Simulation summary

formula  space group  theory  result
Sr5Se7  P-1, No. 2  r2SCAN+rVV10  C44 16.4 GPa; C55 15.9 GPa; C66 20.3 GPa; C14 -0.2 GPa; C15 2.3 GPa; C16 -1.1 GPa
Hf3Ni4Sb2As2  I-42m  r2SCAN  C11 224 GPa; C12 74.0 GPa; C13 82.4 GPa; C33 211 GPa; C44 67.1 GPa; C66 72.5 GPa
BaSr2Al2As4  C2/m, No. 12  r2SCAN+rVV10  C44 22.0 GPa; C55 23.7 GPa; C66 27.6 GPa; C15 -1.0 GPa; C25 -3.3 GPa; C35 9.9 GPa
IrCu8  I4/mmm  r2SCAN  C11 295 GPa; C12 92.9 GPa; C13 160 GPa; C33 218 GPa; C44 94.0 GPa; C66 22.7 GPa
Y2Ni2Ga3  C2/m, No. 12  r2SCAN  C11 139 GPa; C12 79.9 GPa; C13 61.1 GPa; C22 175 GPa; C23 86.2 GPa; C33 159 GPa
NaFe3O5  Pnnm  r2SCAN+U  C44 55.3 GPa; C55 60.7 GPa; C66 72.6 GPa
Pb3Ga3Ge2SbO14  P321  r2SCAN  C11 141 GPa; C12 70.7 GPa; C13 70.9 GPa; C33 180 GPa; C44 43.8 GPa; C14 -5.6 GPa
PdPt5Se12  C2/m  r2SCAN+rVV10  C11 152 GPa; C12 54.3 GPa; C13 23.6 GPa; C22 152 GPa; C23 23.7 GPa; C33 33.6 GPa
Li2Ag4P6O18·2H2O  P-1, No. 2  r2SCAN  C44 14.2 GPa; C55 17.9 GPa; C66 14.5 GPa; C14 5.6 GPa; C15 -0.2 GPa; C16 1.4 GPa
Ta2Rh6B  Fm-3m, No. 225  r2SCAN  C11 418 GPa; C12 209 GPa; C44 126 GPa
Ba3Te2Se  Immm, No. 71  r2SCAN+rVV10  C11 60.4 GPa; C12 10.1 GPa; C13 33.9 GPa; C22 82.5 GPa; C23 10.0 GPa; C33 60.6 GPa
CaMoO3  P-1  r2SCAN+U  C44 79.2 GPa; C55 64.7 GPa; C66 114 GPa; C14 3.9 GPa; C15 -3.9 GPa; C16 -0.8 GPa